DFT results

Crystal	Space group	Functional	Result
Rb2Zn(SO4)2·6H2O	P21/c	r2SCAN meta-GGA	Rb 4p orbital occupancy per atom 6.0; Rb 4p-band center vs. VBM (occupied states) -8.21 eV; Zn 3d orbital occupancy per atom 10; Zn 3d-band center vs. VBM (occupied states) -3.35 eV; H 1s orbital occupancy per atom 0.4; H 1s-band center vs. VBM (occupied states) -6.90 eV
ScCu4Te4	I-42m	r2SCAN meta-GGA	Cu 3d orbital occupancy per atom 9.8; centroid of the occupied Cu 3d PDOS (E_F = 0) -2.31 eV; Sc 3d orbital occupancy per atom 2.0; centroid of the occupied Sc 3d PDOS (E_F = 0) -2.20 eV; Te 5s orbital occupancy per atom 1.8; centroid of the occupied Te 5s PDOS (E_F = 0) -11.30 eV
C32H26N2O12	P-1	r2SCAN+rVV10	N 2p orbital occupancy per atom 4.1; N 2p-band center vs. VBM (occupied states) -5.30 eV
NpIr2Si2	P4/nmm	r2SCAN meta-GGA	Np 6d orbital occupancy per atom 2.5; centroid of the occupied Np 6d PDOS (E_F = 0) -3.41 eV; Np 5f orbital occupancy per atom 4.1; centroid of the occupied Np 5f PDOS (E_F = 0) -0.85 eV; Ir 5d orbital occupancy per atom 8.0; centroid of the occupied Ir 5d PDOS (E_F = 0) -3.55 eV